DFT results

formula & symmetry & system & method & remark & result \\
\hline
PdCo$_3$Si$_8$ & No. 65 & - & SevenNet-0 (machine-learned potential) & - & lowest zone-center optical phonon frequency (negative if imaginary) -32.00 cm⁻¹ \\
InGaS2 & R3m & - & vdW-DF-cx & - & lowest zone-center optical phonon frequency (negative if imaginary) 50.83 cm⁻¹ \\
W4Hf3Si5 & Cm & - & DFT-PBE & - & average of the 10 shortest interatomic distances from the Hf site 2.956 angstrom \\
TaSbO$_5$ & No. 65 & - & PET-OMAD-S (machine-learned potential) & - & bulk modulus 131 GPa \\
rocksalt zirconium mononitride & No. 225 & - & DFT-PBE & without LO-TO splitting & highest Γ-point phonon frequency 477 cm⁻¹ \\
ordered In$_{0.5}$Ga$_{0.5}$P$_{0.5}$As$_{0.5}$ & No. 160 & (0001)-plane biaxial strain: -1.5% & DFT (LDA) & - & lowest zone-center optical phonon frequency (negative if imaginary) 52.71 cm⁻¹ \\
Sr2SnZrO6 & P4/mmm & - & rigid-ion Morse (force field) & - & volume 13.9 Å^3/atom \\
Co$_2$NiSi$_6$ & No. 164 & external pressure of 4 GPa & GFN1-xTB (tight binding) & - & volume 13.6 Å^3/atom \\